Compound; Symmetry; System; Theory; Remark; Substitutional energy [eV]
Ti3CN2; P-3m1, no. 164; point defect F_N, substitution level 1/8; PBEsol; doubtful: it includes the strain energy of another functional's geometry; -0.09
altaite (PbTe); -; point defect As_Te, substitution level 1/16; MACE-MPA-0 (machine-learned potential); -; 1.30
CuAlTe2; I-42d, no. 122; point defect Hg_Al, substitution level 1/8; PBE; -; 1.07
cubic SrTiO3; Pm-3m, no. 221; point defect Hf_Ti, substitution level 1/7; MACE-MPA-0 (machine-learned potential); -; -1.00
ZrPt3Si4; Pm, no. 6; point defect As_Si (site 3 of 4), substitution level 1/16; PET-OMat-S (machine-learned potential); -; 0.20
InAlO3; R32, no. 155; point defect Pb_In, substitution level 1/8; vdW-DF-cx; doubtful: it includes the strain energy of another functional's geometry; 2.70
Zn4SnSiO8; F-43m; H substituting for O (1-fold site), 1 in 32; MACE-MPA-0 (machine-learned potential); -; 3.70
V6OsGe; Pm-3, no. 200; point defect Sb_Ge, substitution level 1/4; PET-OMAD-S (machine-learned potential); -; 0.66
Mg2ScGa3O8; Cm; Al substituting for Ga (site 3 of 3), 1 in 6; PBE; -; -3.00
Na4PBr; R-3m; Te substituting for Br, 1 in 4; PET-OMat-S (machine-learned potential); -; 0.88
CoNiSi; F-43m, no. 216; point defect Bi_Si, substitution level 1/8; MACE-MPA-0 (machine-learned potential); -; 1.58
Cs2Mg2Br3I3; P-6m2, no. 187; point defect Ag_Mg, substitution level 1/6; PBEsol; -; 3.62